Computed values

With rigid-ion Morse (force field), we obtain for Ti$_3$GeO$_8$ in P3m1 (+2% biaxial strain parallel to (11$\bar{2}$0), zero out-of-plane strain) a strain energy per atom of 11.68 meV/atom and a mean biaxial stress (tension positive) of 3.978 GPa.
With GGA-PBE, we obtain for Ruddlesden–Popper Li$_2$SrNb$_2$O$_7$ in I4/mmm ((001) biaxial strain, ε = +2%) a strain energy per atom of 9.064 meV/atom and a mean biaxial stress (tension positive) of 5.805 GPa.